We ran r2SCAN+rVV10 on TiLa₂SeS₄ (#26) and found that its formation energy is -2.11 eV/atom.
When InAuLu (#216) is calculated with r²SCAN, the formation energy is -0.72 eV/atom.
We ran r²SCAN on Li2CaCd4P4 (R-3m) and found that its formation energy is -0.62 eV/atom.
We ran r²SCAN on SnMgLi₆ (#225) and found that its formation energy is -0.15 eV/atom.
We ran r²SCAN on Ir₂Rh₂Co (#139) and found that its formation energy is 0.03 eV/atom.
We ran r2SCAN+rVV10 on Y2Mg3PdSb4 (P-3m1) and found that its formation energy is -0.82 eV/atom.
We ran r²SCAN on VCa₂O₄ (#64) and found that its formation energy is -3.07 eV/atom.
When BiPbCs (#36) is calculated with r²SCAN, the formation energy is -0.39 eV/atom.
When AcRa₄SbPo₄ (#87) is calculated with r2SCAN+rVV10, the formation energy is -1.64 eV/atom.
We ran r²SCAN on Th2Ga (I4/mcm) and found that its formation energy is -0.41 eV/atom.
We ran r²SCAN on Ti₂Co₂Sr₄O₁₁ (#139) and found that its formation energy is -2.76 eV/atom.
We ran GGA-PBE on AcCs₃I₆ (#14) and found that its formation energy is -1.60 eV/atom.
When SrIn2As2 (P63/mmc) is calculated with GGA-PBE, the formation energy is -0.62 eV/atom.
When C₃H₃S₂Br (#63) is calculated with r2SCAN+D4, the formation energy is 0.02 eV/atom.
We ran r2SCAN+U on Tl3Fe5O10 (R3) and found that its formation energy is -1.36 eV/atom.
We ran r²SCAN on NiCeSi₂ (#63) and found that its formation energy is -0.85 eV/atom.
When MnCd₃Te₂Se₂ (#5) is calculated with r²SCAN, the formation energy is -0.68 eV/atom.
We ran HSE06+D3 on Bi₂TeSeI₂ (#31) and found that its formation energy is -0.41 eV/atom.
When CrSeO₄F (#15) is calculated with r2SCAN+U, the formation energy is -1.57 eV/atom.
We ran r²SCAN on PbHfB₂O₆ (#148) and found that its formation energy is -2.73 eV/atom.
We ran r²SCAN on Ir₂HgO₆ (#12) and found that its formation energy is -0.66 eV/atom.
When RuBa₂TlO₆ (#12) is calculated with r²SCAN, the formation energy is -1.92 eV/atom.
We ran r2SCAN+rVV10 on CaCsI₃ (#221) and found that its formation energy is -1.83 eV/atom.
We ran r2SCAN+D4 on 1T-PtS₂ and found that its formation energy is -0.45 eV/atom. Experimentally, it has a formation enthalpy of -108.8 kJ/mol.